* Mg-doped GaN (P63mc, 1.39% of Ga sites substituted, 6.1×10²⁰ cm⁻³), periodically repeated neutral dopants, lattice constants fixed at the undoped r2SCAN values, no SOC: TASK on r2SCAN geometries (remark: not checked against measurements) relative band velocity at E_F (doped/undoped, with the dopant-array band-folding correction) 0.93, unfolded spectral weight at the Fermi level 78 %, Mg character of the band at the Fermi surface 0.4 %, projected weight of the undoped band on the atom to be replaced, at the Fermi surface 0.3 %
* 2H-WSe2 (P63/mmc) with Ta on 4.17% of the W sites (6.7×10²⁰ cm⁻³), bulk layered crystal, periodic array of neutral dopants, at the undoped r2SCAN+rVV10 lattice, no spin-orbit coupling: TASK on r2SCAN+rVV10 geometries (remark: not checked against measurements) relative band velocity at E_F (doped/undoped, with the dopant-array band-folding correction) 0.95, unfolded spectral weight at the Fermi level 81 %, Ta character of the band at the Fermi surface 6.6 %, projected weight of the undoped band on the atom to be replaced, at the Fermi surface 3.1 %
* GaN (space group P63mc) doped with 1.2×10²¹ cm⁻³ Be (2.78% of the Ga sublattice), periodically repeated neutral dopants, lattice constants fixed at the undoped r2SCAN values, no SOC: r²SCAN (remark: not checked against measurements) relative band velocity at E_F (doped/undoped, with the dopant-array band-folding correction) 0.98, unfolded spectral weight at the Fermi level 91 %, Be character of the band at the Fermi surface 0.6 %, projected weight of the undoped band on the atom to be replaced, at the Fermi surface 0.6 %
* InAs (F-43m) with Tl on 3.12% of the In sites (5.6×10²⁰ cm⁻³), periodic array of neutral dopants, at the undoped r2SCAN+rVV10 lattice, no spin-orbit coupling: TASK on r2SCAN geometries (remark: not checked against measurements) conduction-band velocity normalised to the undoped value, after correction for supercell folding, at the energy to which one electron per dopant would fill the band 0.97, spectral weight of the unfolded conduction band at the hypothetical E_F for n = N_dopant 85 %, fraction of conduction-band weight on thallium at the level one electron per dopant would fill to 8.3 %, projected weight of the undoped conduction band on the atom to be replaced, at the level one electron per dopant would reach 1.8 %
* In2O3 (Ia-3) with Ga on 6.25% of the In sites (1.9×10²¹ cm⁻³), periodic array of neutral dopants, site beside 6 O, at the undoped r2SCAN lattice, site symmetry -3, no spin-orbit coupling: HSE06 on r2SCAN geometries (remark: not checked against measurements; another form is close in energy, and other methods may prefer it) conduction-band velocity normalised to the undoped value, after correction for supercell folding, at the energy to which one electron per dopant would fill the band 0.99, spectral weight of the unfolded conduction band at the hypothetical E_F for n = N_dopant 99 %, fraction of conduction-band weight on gallium at the level one electron per dopant would fill to 2.3 %, projected weight of the undoped conduction band on the atom to be replaced, at the level one electron per dopant would reach 3.4 %
* InAs (F-43m) with C on 3.12% of the As sites (5.6×10²⁰ cm⁻³), periodic array of neutral dopants, at the undoped r2SCAN+rVV10 lattice, no spin-orbit coupling: r²SCAN (remark: not checked against measurements) relative band velocity at E_F (doped/undoped, with the dopant-array band-folding correction) 0.97, unfolded spectral weight at the Fermi level 97 %, C character of the band at the Fermi surface 1.8 %, projected weight of the undoped band on the atom to be replaced, at the Fermi surface 2.3 %
* Si:Ge (Fd-3m, [Ge] = 7.7×10²⁰ cm⁻³, 1.56% of Si sites), periodically repeated neutral dopants, lattice constants fixed at the undoped r2SCAN values, no SOC: LAK on r2SCAN geometries (remark: not checked against measurements) conduction-band velocity normalised to the undoped value, after correction for supercell folding, at the energy to which one electron per dopant would fill the band 1, spectral weight of the unfolded conduction band at the hypothetical E_F for n = N_dopant 99 %, fraction of conduction-band weight on germanium at the level one electron per dopant would fill to 1.9 %, projected weight of the undoped conduction band on the atom to be replaced, at the level one electron per dopant would reach 1.6 %
* InP (F-43m) with Si on 6.25% of the P sites (1.2×10²¹ cm⁻³), periodic array of neutral dopants, at the undoped r2SCAN+rVV10 lattice, no spin-orbit coupling: HSE06 on r2SCAN geometries (remark: not checked against measurements; the mass is rough, as the band is strongly mixed) relative band velocity at E_F (doped/undoped, with the dopant-array band-folding correction) 1.04
* In-doped Si₃Ge (P-4m2, 6.25% of Ge sites substituted, 7.5×10²⁰ cm⁻³), long-range-ordered alloy, regularly spaced neutral dopants, constrained to the pristine r2SCAN cell, no SO coupling: LAK on r2SCAN geometries (remark: not checked against measurements) relative band velocity at E_F (doped/undoped, with the dopant-array band-folding correction) 0.96, unfolded spectral weight at the Fermi level 75 %, In character of the band at the Fermi surface 9.3 %, projected weight of the undoped band on the atom to be replaced, at the Fermi surface 2.1 %
* In₂O₃ in the Ia-3 structure with 2.08% substitution of O by Cl (9.5×10²⁰ cm⁻³), periodically repeated neutral dopants, lattice constants fixed at the undoped r2SCAN values, no SOC: TASK on r2SCAN geometries (remark: not checked against measurements) relative band velocity at E_F (doped/undoped, with the dopant-array band-folding correction) 1, unfolded spectral weight at the Fermi level 98 %, Cl character of the band at the Fermi surface 0.9 %, projected weight of the undoped band on the atom to be replaced, at the Fermi surface 0.9 %
* ZnO (space group P63mc) doped with 2.6×10²¹ cm⁻³ Ga (6.25% of the Zn sublattice), periodically repeated neutral dopants, lattice constants fixed at the undoped r2SCAN values, no SOC: HSE06 on r2SCAN geometries (remark: not checked against measurements) relative band velocity at E_F (doped/undoped, with the dopant-array band-folding correction) 1.04, unfolded spectral weight at the Fermi level 97 %, Ga character of the band at the Fermi surface 5.3 %, projected weight of the undoped band on the atom to be replaced, at the Fermi surface 2.7 %
* Si-doped ZnO (P63mc, 1.39% of Zn sites substituted, 5.9×10²⁰ cm⁻³), periodically repeated neutral dopants, lattice constants fixed at the undoped r2SCAN values, no SOC: r²SCAN (remark: not checked against measurements) relative band velocity at E_F (doped/undoped, with the dopant-array band-folding correction) 1, unfolded spectral weight at the Fermi level 97 %, Si character of the band at the Fermi surface 0.3 %, projected weight of the undoped band on the atom to be replaced, at the Fermi surface 0.6 %
* F-doped SnO₂ (P42/mnm, 1.56% of O sites substituted, 8.6×10²⁰ cm⁻³), periodically repeated neutral dopants, lattice constants fixed at the undoped r2SCAN values, no SOC: HSE06 on r2SCAN geometries (remark: not checked against measurements) relative band velocity at E_F (doped/undoped, with the dopant-array band-folding correction) 1.01, unfolded spectral weight at the Fermi level 98 %, F character of the band at the Fermi surface 0.5 %, projected weight of the undoped band on the atom to be replaced, at the Fermi surface 0.7 %
* heavily doped InAs (F-43m) with 3.7% substitution of In by Mg ([Mg] = 6.6×10²⁰ cm⁻³), ordered neutral dopants, r2SCAN+rVV10 lattice parameters of the pristine host, spin-orbit coupling neglected: r²SCAN (remark: not checked against measurements) relative band velocity at E_F (doped/undoped, with the dopant-array band-folding correction) 0.96, unfolded spectral weight at the Fermi level 98 %, Mg character of the band at the Fermi surface 0.4 %, projected weight of the undoped band on the atom to be replaced, at the Fermi surface 1.0 %
* zinc-blende SiC (3C, F-43m) with 3.12% Bi substitution on the Si sublattice (1.5×10²¹ dopants/cm³), periodically repeated neutral dopants, lattice constants fixed at the undoped r2SCAN values, no SOC: TASK on r2SCAN geometries (remark: not checked against measurements) relative band velocity at E_F (doped/undoped, with the dopant-array band-folding correction) 0.98, unfolded spectral weight at the Fermi level 97 %, Bi character of the band at the Fermi surface 4.7 %, projected weight of the undoped band on the atom to be replaced, at the Fermi surface 2.3 %
* Ti-doped InGaZnO₄ (R3m, 4% of Ga sites, 4.9×10²⁰ cm⁻³), layered Ga/Zn ordering, periodically repeated neutral impurities, r2SCAN lattice of the pure host crystal, spin-orbit coupling not included: r²SCAN (remark: not checked against measurements) relative band velocity at E_F (doped/undoped, with the dopant-array band-folding correction) 0.98, unfolded spectral weight at the Fermi level 99 %, Ti character of the band at the Fermi surface 0.2 %, projected weight of the undoped band on the atom to be replaced, at the Fermi surface 0.6 %
* Si3Ge (P-4m2) with Al on 3.12% of the Ge sites (3.8×10²⁰ cm⁻³), ordered alloy, periodic array of neutral dopants, at the undoped r2SCAN lattice, no spin-orbit coupling: HSE06 on r2SCAN geometries (remark: not checked against measurements) relative band velocity at E_F (doped/undoped, with the dopant-array band-folding correction) 0.98, unfolded spectral weight at the Fermi level 92 %, Al character of the band at the Fermi surface 2.3 %, projected weight of the undoped band on the atom to be replaced, at the Fermi surface 1.1 %
* Sc-substituted β-Ga₂O₃ (C2/m, Sc on Ga sites, Sc/(Sc+Ga) = 4.17 at.%, 1.6×10²¹ cm⁻³), r2SCAN cell dimensions of the dopant-free crystal, periodic neutral dopants on 6-coordinate sites with O ligands, local point group m, spin-orbit effects excluded: TASK on r2SCAN geometries (remark: not checked against measurements) conduction-band velocity normalised to the undoped value, after correction for supercell folding, at the energy to which one electron per dopant would fill the band 0.99, spectral weight of the unfolded conduction band at the hypothetical E_F for n = N_dopant 96 %, fraction of conduction-band weight on scandium at the level one electron per dopant would fill to 0.6 %, projected weight of the undoped conduction band on the atom to be replaced, at the level one electron per dopant would reach 2.1 %
* N-doped 3C-SiC (F-43m, 4.5×10²⁰ cm⁻³, 0.926% of C sites substituted), periodically repeated neutral dopants, lattice constants fixed at the undoped r2SCAN values, no SOC: TASK on r2SCAN geometries (remark: not checked against measurements) relative band velocity at E_F (doped/undoped, with the dopant-array band-folding correction) 1, unfolded spectral weight at the Fermi level 96 %, N character of the band at the Fermi surface 0.9 %, projected weight of the undoped band on the atom to be replaced, at the Fermi surface 0.3 %
* InAs (F-43m) with Mg on 3.12% of the In sites (5.6×10²⁰ cm⁻³), periodic array of neutral dopants, at the undoped r2SCAN+rVV10 lattice, no spin-orbit coupling: r²SCAN (remark: not checked against measurements) relative band velocity at E_F (doped/undoped, with the dopant-array band-folding correction) 0.97, unfolded spectral weight at the Fermi level 99 %, Mg character of the band at the Fermi surface 0.3 %, projected weight of the undoped band on the atom to be replaced, at the Fermi surface 0.8 %
* ZnO (P63mc) with Lu on 6.25% of the Zn sites (2.6×10²¹ cm⁻³), periodic array of neutral dopants, at the undoped r2SCAN lattice, no spin-orbit coupling: HSE06 on r2SCAN geometries (remark: not checked against measurements) relative band velocity at E_F (doped/undoped, with the dopant-array band-folding correction) 1.03, unfolded spectral weight at the Fermi level 97 %, Lu character of the band at the Fermi surface 3.4 %, projected weight of the undoped band on the atom to be replaced, at the Fermi surface 2.7 %
* heavily doped SiGe (F-43m) with 1.56% substitution of Si by Al ([Al] = 3.7×10²⁰ cm⁻³), long-range-ordered alloy, regularly spaced neutral dopants, constrained to the pristine r2SCAN cell, no SO coupling: TASK on r2SCAN geometries (remark: not checked against measurements) relative band velocity at E_F (doped/undoped, with the dopant-array band-folding correction) 0.98, unfolded spectral weight at the Fermi level 94 %, Al character of the band at the Fermi surface 1.4 %, projected weight of the undoped band on the atom to be replaced, at the Fermi surface 0.6 %
* P42/mnm SnO₂ with [P_Sn] = 1.1×10²¹ cm⁻³ (4.17% of Sn sites), periodically repeated neutral dopants, lattice constants fixed at the undoped r2SCAN values, no SOC: TASK on r2SCAN geometries (remark: not checked against measurements) relative band velocity at E_F (doped/undoped, with the dopant-array band-folding correction) 1.01, unfolded spectral weight at the Fermi level 96 %, P character of the band at the Fermi surface 2.6 %, projected weight of the undoped band on the atom to be replaced, at the Fermi surface 2.3 %
* Ge-doped InGaZnO₄ (R3m, 6.25% of Zn sites, 7.7×10²⁰ cm⁻³), layered Ga/Zn ordering, periodically repeated neutral impurities, r2SCAN lattice of the pure host crystal, spin-orbit coupling not included: LAK on r2SCAN geometries (remark: not checked against measurements) relative band velocity at E_F (doped/undoped, with the dopant-array band-folding correction) 1, unfolded spectral weight at the Fermi level 96 %, Ge character of the band at the Fermi surface 1.1 %, projected weight of the undoped band on the atom to be replaced, at the Fermi surface 0.5 %